First-principles data

r2SCAN gives Na3Al(PO4)2 (C2/m) a DOS effective mass m_d* of the conduction band of 0.49 m0, a N_c at 300 K of 8.7e+18 cm^-3, a gap to the next-higher conduction band of 2.95 eV, an effective mass of a hole (m*_h) of 2.0 m0, a hole density-of-states effective mass of 2.7 m0 and a N_V (300 K) of 1.1e+20 cm^-3.

r2SCAN predicts that KO8PuS2 (#2) has a DOS effective mass m_d* of the conduction band of 15 m0, a N_c at 300 K of 1.4e+21 cm^-3, an energy offset of the next same-spin conduction band of 0.00 eV, an E_CBM(opposite spin) − E_CBM of 1.63 eV, a hole density-of-states effective mass of 25 m0 and a N_V (300 K) of 3.1e+21 cm^-3.

r2SCAN predicts that NH4AlBP2O8(OH) (P21/c) has a DOS effective mass m_d* of the conduction band of 0.58 m0, a N_c at 300 K of 1.1e+19 cm^-3, a gap to the next-higher conduction band of 1.24 eV, an effective mass of a hole (m*_h) of 4.4 m0, a hole density-of-states effective mass of 11 m0 and a N_V (300 K) of 9.5e+20 cm^-3.

r2SCAN+rVV10 gives Ho2K3NdTe6 (#12) a DOS effective mass m_d* of the conduction band of 1.3 m0, a N_c at 300 K of 3.9e+19 cm^-3, a gap to the next-higher conduction band of 0.22 eV, an effective mass of a hole (m*_h) of 0.52 m0, a hole density-of-states effective mass of 0.98 m0 and a N_V (300 K) of 2.5e+19 cm^-3.

r2SCAN+U predicts that magnesium cobalt pyrophosphate (#5) has a DOS effective mass m_d* of the conduction band of 40 m0, a N_c at 300 K of 6.2e+21 cm^-3, an energy offset of the next same-spin conduction band of 0.44 eV, an effective mass of a hole (m*_h) of 13 m0, a hole density-of-states effective mass of 13 m0 and a N_V (300 K) of 1.1e+21 cm^-3.

r2SCAN+U gives Co3F5O (#2) a DOS effective mass m_d* of the conduction band of 5.1 m0, a N_c at 300 K of 2.9e+20 cm^-3, an energy offset of the next same-spin conduction band of 0.04 eV, an E_CBM(opposite spin) − E_CBM of 2.25 eV, an effective mass of a hole (m*_h) of 13 m0 and a hole density-of-states effective mass of 9.4 m0.

r2SCAN+rVV10 gives Tl2ZrI2Cl4 (C2/m) a DOS effective mass m_d* of the conduction band of 3.4 m0, a N_c at 300 K of 1.6e+20 cm^-3, a gap to the next-higher conduction band of 0.01 eV, an effective mass of a hole (m*_h) of 0.99 m0, a hole density-of-states effective mass of 2.1 m0 and a N_V (300 K) of 7.9e+19 cm^-3.

r2SCAN predicts that Li6GeO4Br2 (F-43m) has a DOS effective mass m_d* of the conduction band of 0.47 m0, a N_c at 300 K of 8.1e+18 cm^-3, a gap to the next-higher conduction band of 2.29 eV, an effective mass of a hole (m*_h) of 16 m0, a hole density-of-states effective mass of 32 m0 and a N_V (300 K) of 4.5e+21 cm^-3.

r2SCAN+U+rVV10 predicts that PbMnH2Cl8 (C2/m) has a DOS effective mass m_d* of the conduction band of 17 m0, a N_c at 300 K of 1.7e+21 cm^-3, an energy offset of the next same-spin conduction band of 0.27 eV, an effective mass of a hole (m*_h) of 1.9 m0, a hole density-of-states effective mass of 7.3 m0 and a N_V (300 K) of 5e+20 cm^-3.

r2SCAN+rVV10 gives C10H4O9Sr2 (C2/c) a DOS effective mass m_d* of the conduction band of 6.8 m0, a N_c at 300 K of 4.4e+20 cm^-3, a gap to the next-higher conduction band of 0.39 eV, an effective mass of a hole (m*_h) of 9.7 m0, a hole density-of-states effective mass of 10 m0 and a N_V (300 K) of 8.2e+20 cm^-3.

r2SCAN predicts that theta-aluminium fluoride has a DOS effective mass m_d* of the conduction band of 0.57 m0, a N_c at 300 K of 1.1e+19 cm^-3, a gap to the next-higher conduction band of 1.34 eV, an effective mass of a hole (m*_h) of 5.0 m0, a hole density-of-states effective mass of 4.6 m0 and a N_V (300 K) of 2.5e+20 cm^-3.

r2SCAN+U predicts that La2NiO12Ra2W2 (#166) has a DOS effective mass m_d* of the conduction band of 6.5 m0, a N_c at 300 K of 4.2e+20 cm^-3, an energy offset of the next same-spin conduction band of 0.07 eV, an E_CBM(opposite spin) − E_CBM of 0.00 eV, an effective mass of a hole (m*_h) of 2.0 m0 and a hole density-of-states effective mass of 5.0 m0.

r2SCAN+rVV10 predicts that Cs2PtTe2 (#71) has a DOS effective mass m_d* of the conduction band of 2.2 m0, a N_c at 300 K of 8e+19 cm^-3, a gap to the next-higher conduction band of 1.45 eV, an effective mass of a hole (m*_h) of 1.1 m0, a hole density-of-states effective mass of 1.2 m0 and a N_V (300 K) of 3.1e+19 cm^-3.

r2SCAN predicts that O4PbRb2Zn (#82) has a DOS effective mass m_d* of the conduction band of 0.42 m0, a N_c at 300 K of 6.7e+18 cm^-3, a gap to the next-higher conduction band of 4.45 eV, an effective mass of a hole (m*_h) of 1.6 m0, a hole density-of-states effective mass of 1.6 m0 and a N_V (300 K) of 5e+19 cm^-3.

r2SCAN+U predicts that IrLi2MnO6 (#5) has a DOS effective mass m_d* of the conduction band of 6.4 m0, a N_c at 300 K of 4.1e+20 cm^-3, an energy offset of the next same-spin conduction band of 0.22 eV, an effective mass of a hole (m*_h) of 4.0 m0, a hole density-of-states effective mass of 6.5 m0 and a N_V (300 K) of 4.1e+20 cm^-3.

r2SCAN predicts that B3BaCsO6 (#150) has a DOS effective mass m_d* of the conduction band of 0.57 m0, a N_c at 300 K of 1.1e+19 cm^-3, a gap to the next-higher conduction band of 0.69 eV, an effective mass of a hole (m*_h) of 2.2 m0, a hole density-of-states effective mass of 2.5 m0 and a N_V (300 K) of 1e+20 cm^-3.

r2SCAN+rVV10 predicts that Cs3Rb3Te2Se4 (P-62m) has a DOS effective mass m_d* of the conduction band of 2.2 m0, a N_c at 300 K of 8.1e+19 cm^-3, a gap to the next-higher conduction band of 0.22 eV, an effective mass of a hole (m*_h) of 2.3 m0, a hole density-of-states effective mass of 6.6 m0 and a N_V (300 K) of 4.3e+20 cm^-3.

r2SCAN+rVV10 predicts that magnesium selenide (#223) has a DOS effective mass m_d* of the conduction band of 0.29 m0, a N_c at 300 K of 4e+18 cm^-3, a gap to the next-higher conduction band of 1.39 eV, an effective mass of a hole (m*_h) of 0.64 m0, a hole density-of-states effective mass of 8.1 m0 and a N_V (300 K) of 5.8e+20 cm^-3.

r2SCAN+rVV10 gives C18H12ClN5 (#2) a DOS effective mass m_d* of the conduction band of 3.5 m0, a N_c at 300 K of 1.7e+20 cm^-3, a gap to the next-higher conduction band of 0.10 eV, an effective mass of a hole (m*_h) of 12 m0, a hole density-of-states effective mass of 9.0 m0 and a N_V (300 K) of 6.7e+20 cm^-3.

r2SCAN predicts that Cd4O5Pb (#87) has a DOS effective mass m_d* of the conduction band of 2.5 m0, a N_c at 300 K of 9.7e+19 cm^-3, a gap to the next-higher conduction band of 2.24 eV, an effective mass of a hole (m*_h) of 0.59 m0, a hole density-of-states effective mass of 2.9 m0 and a N_V (300 K) of 1.2e+20 cm^-3.

r2SCAN predicts that CsPdP2O7 (C2) has a DOS effective mass m_d* of the conduction band of 6.0 m0, a N_c at 300 K of 3.7e+20 cm^-3, an energy offset of the next same-spin conduction band of 0.45 eV, an effective mass of a hole (m*_h) of 21 m0, a hole density-of-states effective mass of 13 m0 and a N_V (300 K) of 1.2e+21 cm^-3.

r2SCAN gives Fr2GeZn (#63) a DOS effective mass m_d* of the conduction band of 0.15 m0, a N_c at 300 K of 1.5e+18 cm^-3, a gap to the next-higher conduction band of 0.31 eV, an effective mass of a hole (m*_h) of 0.70 m0, a hole density-of-states effective mass of 0.82 m0 and a N_V (300 K) of 1.9e+19 cm^-3.

r2SCAN+rVV10 gives Ba2In5P5 (#62) a DOS effective mass m_d* of the conduction band of 0.60 m0, a N_c at 300 K of 1.2e+19 cm^-3, a gap to the next-higher conduction band of 0.00 eV, an effective mass of a hole (m*_h) of 0.79 m0, a hole density-of-states effective mass of 0.97 m0 and a N_V (300 K) of 2.4e+19 cm^-3.

r2SCAN+U gives CoCr2MnO6 (#146) a DOS effective mass m_d* of the conduction band of 13 m0, a N_c at 300 K of 1.2e+21 cm^-3, an energy offset of the next same-spin conduction band of 0.10 eV, an E_CBM(opposite spin) − E_CBM of 0.86 eV, an effective mass of a hole (m*_h) of 5.5 m0 and a hole density-of-states effective mass of 8.9 m0.

r2SCAN predicts that SiPN3 (Cc) has a DOS effective mass m_d* of the conduction band of 1.2 m0, a N_c at 300 K of 3.2e+19 cm^-3, a gap to the next-higher conduction band of 0.31 eV, an effective mass of a hole (m*_h) of 2.0 m0, a hole density-of-states effective mass of 3.6 m0 and a N_V (300 K) of 1.7e+20 cm^-3.

r2SCAN+rVV10 predicts that Fr2Po2Pt (#71) has a DOS effective mass m_d* of the conduction band of 1.4 m0, a N_c at 300 K of 4.1e+19 cm^-3, a gap to the next-higher conduction band of 1.85 eV, an effective mass of a hole (m*_h) of 0.77 m0, a hole density-of-states effective mass of 0.84 m0 and a N_V (300 K) of 1.9e+19 cm^-3.

r2SCAN gives BaCu2H6Rb2 (#12) a DOS effective mass m_d* of the conduction band of 0.64 m0, a N_c at 300 K of 1.3e+19 cm^-3, a gap to the next-higher conduction band of 1.62 eV, an effective mass of a hole (m*_h) of 3.1 m0, a hole density-of-states effective mass of 7.5 m0 and a N_V (300 K) of 5.1e+20 cm^-3.

r2SCAN+U gives FeAlCrO4 (C2/c) a DOS effective mass m_d* of the conduction band of 0.69 m0, a N_c at 300 K of 1.4e+19 cm^-3, an energy offset of the next same-spin conduction band of 0.18 eV, an E_CBM(opposite spin) − E_CBM of 0.65 eV, an effective mass of a hole (m*_h) of 6.8 m0 and a hole density-of-states effective mass of 8.0 m0.

r2SCAN+rVV10 gives C12H12O4 (P21) a DOS effective mass m_d* of the conduction band of 6.6 m0, a N_c at 300 K of 4.3e+20 cm^-3, a gap to the next-higher conduction band of 0.00 eV, an effective mass of a hole (m*_h) of 3.5 m0, a hole density-of-states effective mass of 4.2 m0 and a N_V (300 K) of 2.2e+20 cm^-3.

r2SCAN+rVV10 gives LiSe2Tl (#122) a DOS effective mass m_d* of the conduction band of 0.22 m0, a N_c at 300 K of 2.5e+18 cm^-3, a gap to the next-higher conduction band of 1.19 eV, an effective mass of a hole (m*_h) of 0.89 m0, a hole density-of-states effective mass of 1.7 m0 and a N_V (300 K) of 5.8e+19 cm^-3.

r2SCAN gives Ca4Mg4Ru3H22 (P-43m) a DOS effective mass m_d* of the conduction band of 0.67 m0, a N_c at 300 K of 1.4e+19 cm^-3, a gap to the next-higher conduction band of 0.11 eV, an effective mass of a hole (m*_h) of 9.8 m0, a hole density-of-states effective mass of 22 m0 and a N_V (300 K) of 2.5e+21 cm^-3.

r2SCAN+rVV10 predicts that C2H8ClN5O (#2) has a DOS effective mass m_d* of the conduction band of 12 m0, a N_c at 300 K of 1.1e+21 cm^-3, a gap to the next-higher conduction band of 0.00 eV, an effective mass of a hole (m*_h) of 5.5 m0, a hole density-of-states effective mass of 10 m0 and a N_V (300 K) of 8e+20 cm^-3.